Q: What does r²SCAN give for magnesium substituting for titanium (Mg_Ti) in rutile titanium(IV) oxide [P42/mnm, #136]?
A: The off-centre displacement of the Mg atom at charge 0 is 0.16 Å.